Computed values

We ran SevenNet-0+D3(BJ) (machine-learned potential) on monoclinic Br₂I₂Sn (C2/c) (remark: without LO-TO splitting) and found that its highest phonon wavenumber at q = 0 (without LO–TO splitting) is 243 cm^-1.
We ran PET-MAD-S 1.6 (machine-learned potential) on tetragonal Ag₂Ir₅ (I4/mmm) (remark: without LO-TO splitting) and found that its highest phonon wavenumber at q = 0 (without LO–TO splitting) is 195 cm^-1.
We ran B3LYP on tetragonal ordered GaAs₀.₂₅P₀.₂₅Sb₀.₅ (I-4) (+1.5% uniaxial strain along [100], other dimensions held) (remark: without LO-TO splitting) and found that its highest phonon wavenumber at q = 0 (without LO–TO splitting) is 314 cm^-1.
We ran PET-OMAD-S (machine-learned potential) on In5GaS8 (I-4) (remark: without LO-TO splitting) and found that its highest phonon wavenumber at q = 0 (without LO–TO splitting) is 324 cm^-1.